Computed values

1. 4H-silicon carbide, N_C-V_C associate, 4H polytype, charge 0, spin 1/2, on the hexagonal site of C and the quasi-cubic site of C, about Cs symmetry, nucleus: Si with 4 C at 1.87 to 1.90 Å, 3.06 Å from the atom with the most spin, mean of 2 alike: r2SCAN on HSE06 geometries net spin on the atom (in its Voronoi cell) 0.012 electrons
2. beta-silicon nitride (P6_3/m), Fe_i defect, charge +2, spin 2, about Ci symmetry, nucleus: Fe with 6 N at 2.38 Å, part of the defect and with the most spin: HSE06 net spin on the atom (in its Voronoi cell) 3.734 electrons, net s spin on the atom (in its PAW sphere) 0.023 electrons, net p spin on the atom (in its PAW sphere) 0.013 electrons, net d spin on the atom (in its PAW sphere) 3.607 electrons
3. zincblende SiGe, V_Ge defect, an ordered alloy, charge -1, spin 1/2, about Cs symmetry, nucleus: Ge with 4 Si at 2.40 to 2.42 Å, 6.26 Å from the atom with the most spin: HSE06 (remark: a lower, rearranged state exists; the state is in doubt; the ground state is unsure) net spin on the atom (in its Voronoi cell) 0.014 electrons, net s spin on the atom (in its PAW sphere) 0.001 electrons, net p spin on the atom (in its PAW sphere) 0.008 electrons, net d spin on the atom (in its PAW sphere) 0.001 electrons
4. silicon-I, Os_i defect, charge +1, spin 1/2, about D2d symmetry, nucleus: Si with 4 Si at 2.33 to 2.36 Å, 4.79 Å from the atom with the most spin, mean of 4 alike: HSE06 (remark: sensitive to the k-mesh) net spin on the atom (in its Voronoi cell) 0.001 electrons, net s spin on the atom (in its PAW sphere) -0.001 electrons, net p spin on the atom (in its PAW sphere) -0.003 electrons, net d spin on the atom (in its PAW sphere) 0.001 electrons
5. m-hafnia, La_Hf-V_O associate, charge -2, spin 1/2, on the O site with 3 Hf at a mean 2.08 Å, about C1 symmetry, nucleus: Hf with 6 O at 2.03 to 2.31 Å, 3.24 Å from the atom with the most spin: r2SCAN on HSE06 geometries net spin on the atom (in its Voronoi cell) 0.012 electrons
6. quartz (silicon dioxide) (P3_221), Sn_Si-V_O associate, charge +1, spin 1/2, about C1 symmetry, nucleus: Si with 4 O at 1.60 to 1.62 Å, 3.29 Å from the atom with the most spin: r2SCAN on HSE06 geometries (remark: this charge is never the stable one) net spin on the atom (in its Voronoi cell) 0.005 electrons
7. HfSiO4 (I41/amd), N on O's site next to interstitial H, charge -1, spin 1/2, about C1 symmetry, nucleus: Si with 4 O at 1.61 to 1.63 Å, 3.68 Å from the atom with the most spin: HSE06 (remark: this charge is never the stable one) net spin on the atom (in its Voronoi cell) 0.009 electrons, net p spin on the atom (in its PAW sphere) 0.003 electrons, net d spin on the atom (in its PAW sphere) 0.002 electrons